Calculated properties

According to PBEsol ΔSCF on r²SCAN geometries, an Al atom (bonded to 6 O at 1.76 to 2.17 Å; bonded to the added O; 3.6 Å into the amorphous Al2O3 from the electrode's outer plane) at interstitial O (1.4 Å outside the electrode's outer plane) in a stack of W(110)/a-Al2O3/W(110) stack with 6.2 extra O atoms per nm² (remark: atoms' shifts narrowly missed their lab check; one small model of the interface; the stack has a lower, rebuilt form; the shift's zero is unsure by a few tenths of an eV; the frozen core made Al's shifts 12% off in test molecules) has an Al 2p binding energy minus its average over sites 3 to 5.5 Å from the metal in amorphous Al2O3 without the defect of -0.22 eV, an Al 2p initial-state BE shift relative to the average for atoms between 3 and 5.5 Å from the metal in pristine amorphous Al2O3 of -0.32 eV and a final-state contribution to the Al 2p core-level shift relative to the average line 3 to 5.5 Å from the metal in defect-free amorphous Al2O3 of 0.10 eV.
At the transition-state theory on r²SCAN+rVV10 level, the reaction O-AlMe2* + N2O → O-AlMe(OMe)* + N2 (oxidant's insertion; following O-H* + AlMe3 → O-AlMe2* + CH4; the grafted Al is bonded to one O and one OH of the surface) on OH-terminated α-Al2O3(0001) with a bridging-OH coverage of 15.3 per nm² (A = 1.37 nm² per surface cell) (remark: not checked against measurements) shows a log10 of the gas-surface reaction rate in s⁻¹ per free site at a reactant gas pressure of 1 Torr and 100 °C of -12.7, a log10 of the gas-surface reaction rate in s⁻¹ per free site at a reactant gas pressure of 1 Torr and 200 °C of -9.5, a log10 of the gas-surface reaction rate in s⁻¹ per free site at a reactant gas pressure of 1 Torr and 300 °C of -7.4, a log10 of the gas-surface reaction rate in s⁻¹ per free site at a reactant gas pressure of 1 Torr and 400 °C of -5.8, a log10 of the rate constant in s⁻¹ from the adsorbed state at 100 °C of -7.5 and a log10 of the rate constant in s⁻¹ from the adsorbed state at 200 °C of -3.4.
According to r²SCAN on r²SCAN+rVV10 geometries, a surface O atom (bonded to H and Sn, and to Zn of the adsorbate; 0.1 Å above the adsorbate-free surface's top heavy atom) beside the adsorbed product of the step O-H* + ZnEt2 → O-ZnEt* + C2H6 on SnO2(110) (rutile), hydroxylated, with 4.7 terminal OH/nm² and 4.7 bridging OH/nm² (coverage = 0.78/nm2) (remark: the product may have lower forms) has an initial-state Bader charge of O (no core hole) of -1.29 e and a final-state partial charge on O from Bader analysis, including the charge of the core hole of -0.82 e.
According to DFT (r2SCAN), a metal with a share of the trapped electrons at an O vacancy (charge 0) in amorphous InZnO_x (In/Zn = 1/1) (remark: such values missed their lab check, which had only other elements; a learned potential made the glass; some sites may ionize in a larger cell; some sites aren't minima in HSE06; some sites include a lasting rearrangement of the glass) has a site-averaged magnitude of C_Q for ¹¹⁵In coordinated to 5 O (6 sites) of 175 MHz.
According to PBEsol ΔSCF on HSE06 geometries, a Si atom (bonded to 1 F at 1.61 Å, 2 Ge at 2.34 to 2.35 Å and 1 Si at 2.42 Å; bonded to the added F; 0.7 Å into the Si0.75Ge0.25 from the Si0.75Ge0.25/SiO2 interface at the channel's lower face) at a Si dangling bond (backed by two Ge and one Si) with added F (charge 0; at the Si0.75Ge0.25/SiO2 interface at the channel's lower face) in a stack of HfO2 with an interfacial layer of SiO2 on Si0.75Ge0.25(001) strained to match silicon (remark: atoms' shifts narrowly missed their lab check; one small model of the interface; the alloy is an ordered stand-in; the frozen core made Si's shifts 12% too large in test molecules) has a Si 2p binding energy shift with respect to the same atom without the defect of 0.99 eV, an initial-state part of the defect-induced Si 2p BE shift (same atom, with vs. without the defect) of 0.86 eV and a final-state component of the Si 2p CLS vs. the same atom in the defect-free cell of 0.13 eV.
At the DFT (r2SCAN) level, a Ge substitutional adjacent to the F interstitial in c-Si (total magnetic moment 1 μB for q = 0 and 0 μB for q = -1, metastable configuration at q = -1) (remark: one charge is never the lowest (negative U); it has rearranged away from the named sites; the pair isn't bound at some charges; one charge would lose its carrier to a band; this method missed its lab check) shows a (-/0) CTL above the VBM of 0.90 eV and a (-/0) CTL below the CBM of -0.12 eV.
At the rev-vdW-DF2 level, TaI2 adsorbed on Al-terminated Al3Ta(110) precovered with 9.3 C per nm² (in-plane cell area 1.4 nm²) (remark: the surface itself rearranges; the layer rearranges into a lower form than its reference; a pose with a barely broken bond is lower; an adsorbed state may be short-lived; the layer has a lower arrangement that the search missed; the search may have missed a lower arrangement of the layer; may include a further rebuilding of the surface) shows a nearest-neighbour Ta_ads–Al_surf distance of 2.66 Å, a shortest adsorbate-surface Ta-Ta bond length of 2.90 Å, a nearest-neighbour I_ads–Al_surf distance of 2.65 Å and a longest Ta–I bond in the adsorbed species of 3.29 Å.
At the r²SCAN+rVV10 level, the etch step *In + *AsH2 + HBr(g) → *In-Br + AsH3(g) (HBr turning AsH2 into AsH3; once the site has reacted with 2 HBr) on bare InAs(110) (1.57 nm² cell) (remark: the saddle covers only a later part of the step) shows a barrier ZPE correction (referenced to the adsorbed initial state) of -0.01 eV and a change in zero-point energy from the separated reactants to the transition state of 0.00 eV.